DFT results

With PBE+U, we obtain for TlMnW2O8 in P2/c, no. 13 an E_form of -2.0 eV/atom.
Calculations on Ag5InSn2 in Pmm2 (at 2 GPa) with SCAN yield a volume per atom of 19 Å³ per atom.
Calculations on B2 TaRu in Pm-3m, no. 221 with MACE-MPA-0 (machine-learned potential) (remark: without LO-TO splitting) yield a highest phonon wavenumber at q = 0 (without LO–TO splitting) of 113 cm^-1.
With SevenNet-0 (machine-learned potential), we obtain for IrCu in P-6m2, no. 187 a volume per atom of 14 Å³ per atom.
With GGA-PBEsol, we obtain for WC-type tungsten mononitride a D(E) averaged from about 0.2 eV below to about 0.2 eV above EF of 0.512 states/eV per atom and a Fermi velocity averaged over the Fermi surface of 7.063 10⁵ m/s.
Calculations on a sheet of VTe2 (on the lattice of MoTe2) with LDA yield an electron work function of 5.2 eV.
Calculations on PbSiN2 in P3m1, no. 156 with HSE yield a computed smallest direct gap of 1.841 eV.
With PET-OMat-S+D3(BJ) (machine-learned potential), we obtain for ordered In0.75Ga0.25Te in P3m1, no. 156 (remark: without LO-TO splitting) a highest phonon wavenumber at q = 0 (without LO–TO splitting) of 234 cm^-1.